Calculations on W3TeSe2S3 (Cm) with r2SCAN+rVV10 yield an E_form of -0.66 eV per atom.
With r2SCAN, we obtain for ScCu2C2 (P-3m1) an E_form of 0.27 eV per atom.
Calculations on Na2CrCl4 (P2_1/c) with r2SCAN yield an E_form of -1.79 eV per atom.
Calculations on Ta4Cu3Al3Si2 (Amm2) with PBE yield an E_form of -0.35 eV per atom.
With r2SCAN+rVV10, we obtain for Rb3Mo7S14F3 (P-6) an E_form of -1.33 eV per atom.
With r2SCAN+D4, we obtain for nitrosyl bromide (Pnma) an E_form of 0.06 eV per atom.
With r2SCAN, we obtain for AgOsF6 (R-3) an E_form of -1.86 eV per atom.
With r2SCAN+rVV10, we obtain for Cs2WO4 (C2) an E_form of -2.39 eV per atom.
Calculations on Rb2NiP2 (Immm) with r2SCAN yield an E_form of -0.49 eV per atom.
With r2SCAN, we obtain for IrZnGa2 (P4_2/mnm) an E_form of -0.43 eV per atom.
With r2SCAN, we obtain for EuRhAsH (P4/nmm) an E_form of -0.93 eV per atom.
With r2SCAN, we obtain for BaSrMn3As4 (Imm2) an E_form of -0.94 eV per atom.
With r2SCAN+rVV10, we obtain for HgIn2SeS3 (Imm2) an E_form of -0.62 eV per atom.
Calculations on Na3MoO3F3 (R3) with r2SCAN yield an E_form of -2.64 eV per atom.
Calculations on MnNbCl6 (R3) with r2SCAN+U+rVV10 yield an E_form of -1.53 eV per atom.
With HSE06, we obtain for K2NaLuF6 (I4/m) an E_form of -3.43 eV per atom.
Calculations on W10Os2C7 (R-3m) with r2SCAN yield an E_form of -0.04 eV per atom.
Calculations on Ni6P (Cmcm) with PBE yield an E_form of -0.22 eV per atom.
With r2SCAN+rVV10, we obtain for Cs2TlBiBr6 (C2/m) an E_form of -1.36 eV per atom.
Calculations on KPtSi3 (I4mm) with r2SCAN yield an E_form of -0.27 eV per atom.
With r2SCAN+rVV10, we obtain for BiBO3 (P21) an E_form of -1.95 eV per atom.
Calculations on AlV2BO8 (C2) with r2SCAN yield an E_form of -2.64 eV per atom.
With r2SCAN, we obtain for Eu2H2ICl (P4mm) an E_form of -1.54 eV per atom.
With PBE, we obtain for Cr4SiB4 (Immm) an E_form of -0.47 eV per atom.